1. NiCO3 [R-3c]: DFT (PBEsol) net magnetic moment μ 0.00 μB/atom
2. hcp Pd: r2SCAN meta-GGA second-order elastic constant C33 272.3 GPa, second-order elastic constant C44 26.13 GPa, isotropic Poisson ratio (VRH) 0.421, polycrystalline longitudinal sound velocity 4.376 km/s, speed of sound (shear waves, polycrystal) 1.615 km/s, Θ_D (elastic) 221.1 K; vs measured: Pd (Fm-3m): Poisson's ratio 0.38 (polycrystalline average), longitudinal speed of sound 4.57 km/s (ultrasonic); Pd (fcc, Fm-3m): transverse speed of sound 1900 m/s; Pd (phase not stated): Debye temperature 274 K (mostly from low-temperature calorimetry)
3. In6Ga6TeS2Se9 [P31m, #157], +3.6% (0001) biaxial strain, out-of-plane dimension fixed: PBE+D3(BJ) E(ε) − E(0) 18.18 meV per atom, mean biaxial stress (tension positive) 2.831 GPa
4. Hf2NbMoN4 [P-6m2, #187]: DFT (PBEsol) density of states within about 0.2 eV of the Fermi energy 0.425 states/eV per atom
5. Ge2SSe, sheet, +2% uniaxial strain in its plane, at right angles to a shortest lattice vector: DFT-LDA conduction band minimum below the vacuum level 3.61 eV
6. Mn2FeNi [P4/mmm]: DFT (PBE) net magnetic moment μ 1.89 μB/atom
7. Ga3P2Sb [P3m1]: revPBE+D3(BJ) E_f -0.20 eV atom⁻¹
8. CO2 [Ima2, #46], -1% biaxial strain parallel to (010): DFT (PBEsol) E(ε) − E(0) 1.997 meV per atom, mean biaxial stress (tension positive) -3.199 GPa
9. KNbF3 [Pm-3m, #221], under 12 GPa: vdW-DF-cx density of states within about 0.2 eV of the Fermi energy 0.973 states/eV per atom
10. HfZr4C2O3 [R-3m], on the lattice of HfZr4C2N3: DFT (PBE) average nearest-neighbour interatomic distance 2.269 angstrom, average distance from the O site to its 6 nearest neighbors 2.353 angstrom
11. Ti3AlSi2 [P6_3/mmc, #194]: PET-MAD-S 1.6 (machine-learned potential) second-order elastic constant C44 105.7 GPa
12. zinc-blende GaAs [F-43m], on the lattice of AlAs: GW (G0W0@PBE) calculated band gap 0.66 eV; vs measured: unstrained GaAs (F-43m): band gap 1.4 eV (300 K)
13. Sr2CuCl4I2 [I4/mmm, #139], under 4.5 GPa: r2SCAN+SOC density of states within about 0.2 eV of the Fermi energy 0.220 states/eV per atom
14. Ba2TiMnSb4 [I-4m2, #119], +2.25% [110]/[001] shear strain: r2SCAN meta-GGA (remark: doubtful) net magnetic moment μ 0.38 μB/atom
15. ScBiFe2O6 [R3, #146], FM state: DFT (PBEsol) V/N 11.0 Å^3/atom
16. AlP2 [P6/mmm, #191]: DFT (PBE) calculated band gap 0.00 eV